Calculated properties

Task: estimate the r2SCAN+rVV10 result for RbKZn2AsP in P3m1.
Answer: E(VB) − E(VB−1) 0.00 eV

Task: estimate the DFT-r2SCAN result for TiMnCo2Ir2Ga2 in P-4m2.
Answer: L* 77, a* value -1, b* value -2 and chroma C* 2

Q: What does r2SCAN+rVV10 give for La4Te3S in Cmmm?
A: The wavelength of the dip in reflectivity is 530 nm and the reflectivity at the dip wavelength is 16 %.

Q: What does DFT-r2SCAN give for ScRhB4 in Cmmm?
A: The mean atoms-in-molecules (AIM) charge on Sc is 1.73 e, the mean atoms-in-molecules (AIM) charge on Rh is -0.17 e and the mean atoms-in-molecules (AIM) charge on B is -0.39 e.

Task: estimate the r2SCAN+U result for MnBO3 in P21/m.
Answer: hole effective mass at 20° from the normal to the ab plane 2.6 m0, b-axis hole effective mass 2.9 m0 and hole eff. mass (20° from a) 8.9 m0

Task: estimate the DFT-r2SCAN result for V6Rh5Ir in C2/m.
Answer: magnetisation μ_0M 0.12 T and spin polarization P at the Fermi energy -2 %

Q: What does DFT-r2SCAN give for CuAl5 in P4/mmm?
A: The volume-normalised absorption cross-section of a small spherical particle in water over 400–700 nm is 4.4 μm²/μm³ and the volume-normalised absorption cross-section of a small spherical particle in water over 700–1350 nm is 1.3 μm²/μm³.

Q: What does r2SCAN+rVV10 shifted to the HSE06 gap give for TlBiCl4 in C2/c?
A: The long-wavelength index of refraction is 2.02, the electronic dielectric constant is 4.06, the index of refraction at 589 nm is 2.09, the Δn(λ → ∞) is 0.110, the refractive-index anisotropy at 589 nm is 0.125 and the Abbe's number is 18.